We ran r²SCAN on Ti5Ta5Mo2 (C2/m) and found that its ratio of absorption cross-section to particle volume for a small sphere suspended in water at wavelengths of 400 to 700 nm is 15 μm²/μm³ and its ratio of absorption cross-section to particle volume for a small sphere suspended in water at wavelengths of 700 to 1350 nm is 4.2 μm²/μm³.
We ran r²SCAN on RhSnBi (F-43m) and found that its ratio of absorption cross-section to particle volume for a small sphere suspended in water at wavelengths of 400 to 700 nm is 17 μm²/μm³ and its ratio of absorption cross-section to particle volume for a small sphere suspended in water at wavelengths of 700 to 1350 nm is 5.6 μm²/μm³.
We ran r²SCAN on Sc<sub>6</sub>GeAs<sub>3</sub>P<sub>2</sub> (C2/m, #12) and found that its ratio of absorption cross-section to particle volume for a small sphere suspended in water at wavelengths of 400 to 700 nm is 14 μm²/μm³ and its ratio of absorption cross-section to particle volume for a small sphere suspended in water at wavelengths of 700 to 1350 nm is 7.6 μm²/μm³.
When γ-TiH (P42/mmc) is calculated with r²SCAN, the ratio of absorption cross-section to particle volume for a small sphere suspended in water at wavelengths of 400 to 700 nm is 14 μm²/μm³ and the ratio of absorption cross-section to particle volume for a small sphere suspended in water at wavelengths of 700 to 1350 nm is 5.6 μm²/μm³.
When Mg<sub>2</sub>RhGeSi (C2/m, #12) is calculated with r²SCAN, the ratio of absorption cross-section to particle volume for a small sphere suspended in water at wavelengths of 400 to 700 nm is 14 μm²/μm³ and the ratio of absorption cross-section to particle volume for a small sphere suspended in water at wavelengths of 700 to 1350 nm is 6.4 μm²/μm³.
When Ca<sub>3</sub>Ni<sub>2</sub>Al<sub>7</sub> (R-3m, #166) is calculated with r²SCAN, the ratio of absorption cross-section to particle volume for a small sphere suspended in water at wavelengths of 400 to 700 nm is 17 μm²/μm³ and the ratio of absorption cross-section to particle volume for a small sphere suspended in water at wavelengths of 700 to 1350 nm is 6.2 μm²/μm³.
When NiCu<sub>6</sub>Au<sub>5</sub> (Cmmm, #65) is calculated with r²SCAN, the ratio of absorption cross-section to particle volume for a small sphere suspended in water at wavelengths of 400 to 700 nm is 24 μm²/μm³ and the ratio of absorption cross-section to particle volume for a small sphere suspended in water at wavelengths of 700 to 1350 nm is 3.1 μm²/μm³.
When C36 TiCr<sub>2</sub> (P6<sub>3</sub>/mmc, #194) is calculated with r²SCAN, the ratio of absorption cross-section to particle volume for a small sphere suspended in water at wavelengths of 400 to 700 nm is 9.4 μm²/μm³ and the ratio of absorption cross-section to particle volume for a small sphere suspended in water at wavelengths of 700 to 1350 nm is 2.4 μm²/μm³.